formula  symmetry  case  functional  remark  highest optical phonon frequency at Γ [cm^-1]
BiSnCu  F$\bar{4}$3m  at 3 GPa  CHGNet 0.3.0 (machine-learned potential)  without LO-TO splitting  112
Zn$_{2}$TiSb  P4/mmm  -  HSE  without LO-TO splitting  219
CrB-type vanadium monoboride  Cmcm  -  PET-OMat-S (machine-learned potential)  without LO-TO splitting  777
Al$_{2}$PtNi  P4/mmm  uniaxial [001] strain of +1.6%  GGA-PBEsol  without LO-TO splitting  345
SbOCl$_{2}$Br  C2/m  -  vdW-DF-C09  without LO-TO splitting  646
ZnMg$_{4}$SSe$_{4}$  R3m  -  r²SCAN  without LO-TO splitting  377
Ga$_{4}$Co$_{3}$Fe  P4/mmm  -  r²SCAN  doubtful: the cells may be in different spin or electronic states, so their differences needn't come from the stated change; without LO-TO splitting  255
InCu$_{6}$Mg  P$\bar{6}$m2  -  GGA-PBEsol  without LO-TO splitting  295